Na2MgSiS4 [Pc] by r2SCAN => cell volume per atom 23.7 A^3/atom